Calculated properties

## the reaction CO2* → CO* + O* on Hf/N-terminated HfN(100)
optB88-vdW//rev-vdW-DF2 results
remark: the same calculation in rev-vdW-DF2 missed its lab check
activation barrier from the adsorbed reactant: 0.25 eV
energy of the transition state relative to the gas-phase reactant: -1.58 eV

## the reaction Pt(CH3)3(Cp)* → Pt(CH3)3* + (Cp)* on Si-terminated PtSi(011) (axes b < a < c) precovered with 3.8 N(CH3)2 per nm², 1.58 nm² cell
RPBE//rev-vdW-DF2 results
remark: DFT didn't follow the whole path; the reactant is unbound in this method, so this means little
activation barrier from the adsorbed reactant: 2.36 eV

## the reaction SiH3N(CH3)2* → SiH2N(CH3)2* + H* on Si-terminated NiSi2(111) precovered with 1.7 PF3 per nm², 1.15 nm² cell
r2SCAN+rVV10//rev-vdW-DF2 results
remark: the same calculation in rev-vdW-DF2 missed its lab check on clean surfaces' barriers; an adsorbed state may be short-lived; the barrier may be too high, as the path starts above the reactants' lowest state; the saddle has no imaginary mode on a rigid slab
activation barrier from the adsorbed reactant: 0.35 eV

## reaction Cu(hfac)(cod)* → Cu(cod)* + hfac* on Al-terminated θ-CuAl2(001) precovered with 3.8 CH3 per nm², 1.83 nm² cell, cod: 1,5-cyclooctadiene, hfac: hexafluoroacetylacetonate
RPBE//rev-vdW-DF2 results
remark: the surface itself rearranges; a bond is so stretched that an adsorbate may be little more than its pieces; an adsorbed state may be short-lived; it may split as it lands; the search may have missed a lower arrangement of the layer
activation barrier from the adsorbed reactant: 0.07 eV

## bond cleavage in SiIN(CH$_3$)$_2$* to yield N(CH$_3$)$_2$* and SiI* on the Si-terminated HfSi(210) slab (bulk cell with b < c < a)
optB88-vdW//rev-vdW-DF2 results
remark: the same calculation in rev-vdW-DF2 missed its lab check
activation barrier from the adsorbed reactant: 0.82 eV

## the reaction SiH3N(CH3)2* → N(CH3)2* + SiH3* on Si-terminated C54-TiSi2(111) precovered with 1.7 C6H6 per nm², 1.82 nm² cell
r2SCAN+rVV10//rev-vdW-DF2 results
remark: the same calculation in rev-vdW-DF2 missed its lab check on clean surfaces' barriers; the barrier may be too high, as the path starts above the reactants' lowest state
activation barrier from the adsorbed reactant: 0.40 eV

## reaction Si3H8* → SiH3SiH2* + SiH3* on Ni-terminated δ-Ni2Si(100) (axes b < a < c) precovered with 5.7 Cl per nm², slab area 1.05 × 10⁻¹⁴ cm² per cell
RPBE//rev-vdW-DF2 results
remark: an adsorbed state may be short-lived; it may split as it lands; only an estimate, as no saddle converged
activation barrier from the adsorbed reactant: 1.30 eV

## the reaction HCOOH* → HCO* + OH* on Mo(321) precovered with 2.7 CH2CHCH2 per nm², 1.11 nm² cell
optB88-vdW//rev-vdW-DF2 results
remark: the same calculation in rev-vdW-DF2 missed its lab check on clean surfaces' barriers
activation barrier from the adsorbed reactant: 0.22 eV
reverse activation barrier from the separately adsorbed products: 1.69 eV
energy of the transition state less that on the clean surface, both relative to the gas: 0.10 eV

## reaction AlH(N(CH$_3$)$_3$)* → Al(N(CH$_3$)$_3$)* + H* at aluminum-terminated NiAl(100)
optB88-vdW//rev-vdW-DF2 results
remark: the same calculation in rev-vdW-DF2 missed its lab check
activation barrier from the adsorbed reactant: 0.29 eV

## bond cleavage in N(CH$_3$)$_2$* yielding CH$_3$NCH$_2$* and H* on the Co/Si-terminated (100) facet of CoSi decorated with Si adatoms at 12.8 nm⁻², slab area 1.17 × 10⁻¹⁴ cm² per cell
rev-vdW-DF2 results
remark: this method missed its lab check on clean surfaces' barriers; the barrier may be too high, as the path starts above the reactants' lowest state; the surface itself rearranges
activation barrier from the adsorbed reactant: 1.58 eV
energy of the transition state less that on the clean surface, both relative to the gas: 0.87 eV

## SiFN(CH$_3$)$_2$_ad → N(CH$_3$)$_2$_ad + SiF_ad on NiSi(010) (Ni/Si-term., b < a < c)
rev-vdW-DF2 results
remark: this method missed its lab check
activation barrier from the adsorbed reactant: 0.30 eV

## elementary step CH$_2$NH* → CH$_2$N* + H* at the Al/Ru-terminated (110) surface of RuAl
r2SCAN+rVV10//rev-vdW-DF2 results
remark: the same calculation in rev-vdW-DF2 missed its lab check; the slab's lower magnetic state isn't used
activation barrier from the adsorbed reactant: 0.71 eV
energy of the transition state relative to the gas-phase reactant: -1.48 eV

## decomposition of surface-bound Al(CH$_3$)Cl to surface-bound AlCl and CH$_3$ on aluminum-terminated Ni$_2$Al$_3$(10$\bar{1}$1)
optB88-vdW//rev-vdW-DF2 results
remark: the same calculation in rev-vdW-DF2 missed its lab check; the barrier may be too low, as DFT didn't follow the whole path
activation barrier from the adsorbed reactant: 0.45 eV

## ZrBr$_2$* → ZrBr* + Br* step on ZrSi$_2$(021) with Si termination and axes c < a < b
optB88-vdW//rev-vdW-DF2 results
remark: the same calculation in rev-vdW-DF2 missed its lab check
activation barrier from the adsorbed reactant: 0.74 eV

## elementary step CHCHCCHO* + * → CHCHCCH* + O* on Ir(100)
rev-vdW-DF2 results
remark: this method missed its lab check; the barrier may be too low, as DFT didn't follow the whole path
activation barrier from the adsorbed reactant: 1.12 eV

## reaction C2H5* → C2H4* + H* on Al-terminated Al3Ta(110) precovered with 4.3 C2H5 per nm², slab area 1.4 × 10⁻¹⁴ cm² per cell
r2SCAN+rVV10//rev-vdW-DF2 results
remark: the same calculation in rev-vdW-DF2 missed its lab check on clean surfaces' barriers
activation barrier from the adsorbed reactant: 1.13 eV
reverse activation barrier from the separately adsorbed products: 0.73 eV

## the reaction MoO2Cl2* → MoOCl2* + O* on Si-terminated tetragonal MoSi2(112) precovered with 4.8 Cl per nm², 1.24 nm² cell
optB88-vdW//rev-vdW-DF2 results
remark: the same calculation in rev-vdW-DF2 missed its lab check on clean surfaces' barriers; the surface itself rearranges; the layer rearranges into a higher form than its reference, and a lower one may exist; the saddle has no imaginary mode on a rigid slab
activation barrier from the adsorbed reactant: 0.34 eV

## reaction N2H4* → 2 NH2* on Ru(10-15) precovered with 2.2 tmm per nm², 1.35 nm² cell, tmm: trimethylenemethane
rev-vdW-DF2 results
remark: this method missed its lab check on clean surfaces' barriers; the layer rearranges into a lower form than its reference; the layer has a lower arrangement that the search missed; counts from the reactant's rearranged layer; the search may have missed a lower arrangement of the layer
activation barrier from the adsorbed reactant: 0.49 eV

## reaction Rh(acac)(cod)* → Rh(cyclo[CH2CH2CHCHCH2CHCHCH])(acac)* + H* on Rh(211) precovered with 7.9 NH per nm², 1.78 nm² cell, acac: acetylacetonate, cod: 1,5-cyclooctadiene
r2SCAN+rVV10//rev-vdW-DF2 results
remark: the same calculation in rev-vdW-DF2 missed its lab check on clean surfaces' barriers; the surface itself rearranges; the slab's lower magnetic state isn't used
activation barrier from the adsorbed reactant: 1.33 eV

## the reaction cyclo[CH(SiI)CHCHCHCH]* → (Cp)* + SiI* on Co/Si-terminated CoSi2(110)
rev-vdW-DF2 results
remark: this method missed its lab check
activation barrier from the adsorbed reactant: 0.67 eV

## surface reaction SiI$_3$CH$_3$_ads → CH$_3$_ads + SiI$_3$_ads at the Si/Ti-terminated (0001) surface of Ti$_5$Si$_3$
optB88-vdW//rev-vdW-DF2 results
remark: the same calculation in rev-vdW-DF2 missed its lab check; the program warned about an electronic state; it probably has a faster way to split; only an estimate, as no saddle converged; further bonds break past the saddle
activation barrier from the adsorbed reactant: 0.48 eV
energy of the transition state relative to the gas-phase reactant: -1.36 eV

## step SiH$_3$* → SiH$_2$* + H* on Si-precovered CsCl-type RuSi(110) (Ru/Si termination, 14.4 Si nm⁻²), slab area 0.97 × 10⁻¹⁴ cm² per cell
rev-vdW-DF2 results
remark: this method missed its lab check on clean surfaces' barriers; the surface itself rearranges; the barrier may be too high, as the path starts above the reactants' lowest state
activation barrier from the adsorbed reactant: 0.88 eV
reverse activation barrier from the separately adsorbed products: 0.97 eV

## AlClI$_2$* → AlClI* + I* on the Al-terminated D0₂₃ ZrAl$_3$(110) surface
RPBE//rev-vdW-DF2 results
remark: the saddle is mainly another motion than the bond's breaking
activation barrier from the adsorbed reactant: 0.02 eV
energy of the transition state relative to the gas-phase reactant: -1.51 eV

## the reaction SiH2Cl2* → SiHCl2* + H* on Si-terminated Mo3Si(110) precovered with 8.9 Si per nm², 1.35 nm² cell
r2SCAN+rVV10//rev-vdW-DF2 results
remark: the same calculation in rev-vdW-DF2 missed its lab check on clean surfaces' barriers
activation barrier from the adsorbed reactant: 0.30 eV
reverse activation barrier from the separately adsorbed products: 1.42 eV
energy of the transition state relative to the gas-phase reactant: -0.14 eV

## Pt(CO)$_2$* → Pt(CO)* + CO* on Pt(111)
r2SCAN+rVV10//rev-vdW-DF2 results
remark: the same calculation in rev-vdW-DF2 missed its lab check
activation barrier from the adsorbed reactant: 0.15 eV

## CH$_3$CHC* → CH$_2$CHC* + H* step on the (001) face of Al/Cu-terminated η2-CuAl, indexed with b < c < a
r2SCAN+rVV10//rev-vdW-DF2 results
remark: the same calculation in rev-vdW-DF2 missed its lab check; the barrier may be too low, as DFT didn't follow the whole path
activation barrier from the adsorbed reactant: 1.24 eV

## reaction Al(CH3)2(Cp)* → Al(CH$_3$)$_2$* + (Cp)* on Al/Co-terminated CoAl(110)
rev-vdW-DF2 results
remark: this method missed its lab check; an adsorbate's ring lies on the surface, and has nearly left its metal; a lower path, on which other bonds change too, may exist; further bonds break past the saddle
activation barrier from the adsorbed reactant: 0.16 eV

## formation of Ta(CH$_3$OH)(CH$_3$O)$_4$(NH)* from Ta(CH$_3$O)$_5$(NH$_2$)* on the N-terminated (10$\bar{1}$1) facet of ε-phase TaN
rev-vdW-DF2 results
remark: this method missed its lab check; the barrier may be far too high, as the path may not begin at the reactant's lowest pose; only an estimate, as no saddle converged
activation barrier from the adsorbed reactant: 0.83 eV

## cleavage of SiH$_2$I$_2$* into SiHI$_2$* + H* on a NbSi$_2$(10$\bar{1}$2) slab terminated by Si and pre-covered by 7.8 CH$_3$O per nm², slab area 1.53 × 10⁻¹⁴ cm² per cell
rev-vdW-DF2 results
remark: this method missed its lab check on clean surfaces' barriers; the surface itself rearranges; it may split as it lands; the barrier may be too high, as the path starts above the reactants' lowest state; the layer rearranges into a higher form than its reference, and a lower one may exist; the barrier may be too low, as DFT didn't follow the whole path
activation barrier from the adsorbed reactant: 1.48 eV

## Rh(PF$_3$)$_2$* → Rh(PF$_3$)* + PF$_3$* over RhSi(011) in the MnP structure type (b < a < c), Si-terminated, carrying 12.6 Si/nm², slab area 1.58 × 10⁻¹⁴ cm² per cell
rev-vdW-DF2 results
remark: this method missed its lab check on clean surfaces' barriers; the barrier may be too high, as the path starts above the reactants' lowest state; the search may have missed a lower arrangement of the layer
activation barrier from the adsorbed reactant: 0.60 eV
reverse activation barrier from the separately adsorbed products: 0.69 eV
energy of the transition state less that on the clean surface, both relative to the gas: -0.60 eV

## reaction AlH3(N(CH3)3)* → AlH2(N(CH3)3)* + H* on Al/Sc-terminated Al3Sc(111) precovered with 2.5 (MeCp) per nm², slab area 2.03 × 10⁻¹⁴ cm² per cell
optB88-vdW//rev-vdW-DF2 results
remark: the same calculation in rev-vdW-DF2 missed its lab check on clean surfaces' barriers; the surface itself rearranges; the layer rearranges into a higher form than its reference, and a lower one may exist; it may split as it lands; may include a further rebuilding of the surface
activation barrier from the adsorbed reactant: 0.35 eV

## SiH$_3$CH$_3$(ads) → CH$_3$(ads) + SiH$_3$(ads) on TaSi$_2$(10$\bar{1}$2) (Si termination, Si precoverage 11.8 nm⁻²), slab area 1.53 × 10⁻¹⁴ cm² per cell
RPBE//rev-vdW-DF2 results
remark: the reactant is unbound in this method, so this means little
activation barrier from the adsorbed reactant: 1.52 eV